DFT results

amorphous Al2O3 surface with F at an areal density of 7.2 atoms/nm², C atom (bonded to 3 H and Ga, and to Al of the surface) of intact adsorbed GaMe3, adsorbate coverage of 0.90 per nm² / PBEsol ΔSCF on r2SCAN+rVV10 geometries (remark: not checked against measurements; one small patch, and a learned potential made the glass; the surface is metastable, as it has a lower form; at best metastable, as a reacted form is lower; a bond of the surface opens) / C 1s XPS chemical shift vs. gas-phase Ga(CH3)3 (C bonded to 3 H and Ga): 1.07 eV
amorphous InGaZnO4 of low density (4.75 g/cm³), Ga atom (neighbours O at 1.82, 1.83 and 1.84 Å; H at 1.67 Å; nearest metal Ga at 3.18 Å; 1.67 Å from the defect) at an O vacancy holding one H (charge +1; as H on metal; the missing O was bonded to 2 In and 1 Ga; nearest metals Ga at 1.9 Å, In at 2.1 Å, In at 2.5 Å, Ga at 3.3 Å and In at 3.7 Å) / HSE06 ΔSCF on r2SCAN geometries (remark: not checked against measurements; a learned potential made the glass; without the cell's charged background, about 0.2 eV higher per unit of positive charge) / Ga 2p XPS binding energy shift vs. the mean over Ga atoms in the defect-free film: 0.54 eV
gas-phase ion-pair dissociation e⁻ + InOF → InF⁺ + O⁻ + e⁻ / PBE0-D3(BJ)//ωB97X-D3(BJ) (remark: not checked against measurements) / 0 K thermochemical threshold energy: 10.44 eV
fluorinated β-phase Ga2O3(010) with 11.6 F per square nanometre, reaction Ga* + 3 F* + 2 H2O(g) → Ga vacancy + GaF(OH)2(g) + 2 HF(g) at a top Ga atom (originally bonded to 3 F and 2 O), cell area 1.37 nm² / ωB97M-V//r2SCAN+rVV10 (remark: r2SCAN+rVV10 missed its lab check on which materials etch; the surface is metastable, as it has a lower form) / overall energy of reaction per atom etched: 5.27 eV
monoclinic Zn2Ba (space group C2/c), r²SCAN geometry, cell setting with c < b < a / DFT-r2SCAN (remark: in the main functional it relaxed into a higher symmetry) / ρ0λ from the directionally averaged conductivity in the constant-mean-free-path approximation: 21.3 ×10⁻¹⁶ Ω m²
lone Re atom on a free-standing graphene membrane with a 21.8° tilt grain boundary consisting of pentagons and heptagons, at its final position after adsorption / r2SCAN+rVV10 / Bader effective charge of Re, positive for electron loss: 0.55 e / site-projected moment of Re (Hirshfeld scheme): 5.12 Bohr magnetons / total magnetisation: 5 Bohr magnetons / closest Re–C distance: 2.37 angstrom
CH2CO/Rh(111) / rev-vdW-DF2 (remark: this method missed its lab check on binding energies) / adsorption free energy in the harmonic approximation at 200 °C and 10 Pa: -0.43 eV / adsorption free energy in the harmonic approximation at 300 °C and 10 Pa: -0.16 eV / adsorption free energy in the harmonic approximation at 400 °C and 10 Pa: 0.11 eV
polar Pca2₁ phase of Hf0.5Zr0.5O2 with 6.25 cat.% Sc and compensating vacancies on 1.56% of O sites, (001) film, +1% biaxial strain, one Hf15Zr15Sc2O63 SQS / DFT (LDA) (remark: not checked against measurements) / calculated band gap (counting any defect levels): 3.44 eV
zinc-blende AlAs, Al vacancy, defects of charge -3 at 1 × 10²⁰ cm⁻³, no scattering by free electrons or holes / r2SCAN + T-matrix and Boltzmann transport (remark: this method missed its lab check on dopants that give free carriers; the defect's scattering is probably a little low; the change in the bonds probably reaches beyond the atoms calculated; a lower structure may have been missed; this charge state may not be the stable one) / ⟨τph-def⁻¹⟩ at 0.5 THz: 0.060 ns⁻¹ / ⟨τph-def⁻¹⟩ at 1 THz: 1.1 ns⁻¹ / ⟨τph-def⁻¹⟩ at 1.5 THz: 7.1 ns⁻¹ / ⟨τph-def⁻¹⟩ at 2 THz: 35 ns⁻¹ / ⟨τph-def⁻¹⟩ at 3 THz: 99 ns⁻¹ / ⟨τph-def⁻¹⟩ at 4 THz: 81 ns⁻¹
[Ni(C4H4O6)(H2O)5] in aqueous solution, octahedral, triplet, ligand bound by 1 carboxyl O, protonated at alcohol O ×2; ligand, in any protonation state: L-tartrate / ωB97M-V/SMD//B3LYP-D4 with 12 explicit outer waters / total IAO charge of the explicit outer hydration shell: 0.17 e
vacuum-separated Hf0.5Zr0.5O2 (-111) slab containing 8 cation layers and constructed from the monoclinic structure (space group P21/c), clean surfaces, Hf and Zr occupying alternate lattice planes / r2SCAN+rVV10 (remark: not checked against measurements) / effective coordination number CN_eff for cation plane 1, starting from the termination with the higher vacuum level: 5.8 / effective coordination number CN_eff for cation plane 2, starting from the termination with the higher vacuum level: 6.8 / effective coordination number CN_eff for cation plane 3, starting from the termination with the higher vacuum level: 6.7 / effective coordination number CN_eff for cation plane 4, starting from the termination with the higher vacuum level: 6.7 / effective coordination number CN_eff for cation plane 5, starting from the termination with the higher vacuum level: 6.7 / effective coordination number CN_eff for cation plane 6, starting from the termination with the higher vacuum level: 6.7
the aqueous conversion of [Pb(C6H4O2)(H2O)2] (distorted seesaw, singlet, ligand bound by 2 phenolic O) to [Pb(C6H4O2)] (bent, singlet, ligand bound by 2 phenolic O), balanced by liquid water; ligand, in any protonation state: catecholate / PBE0-D3(BJ)/SMD//B3LYP-D4 with no outer waters (remark: not checked against measurements) / change in standard Gibbs free energy at 25 °C: -3.4 kJ/mol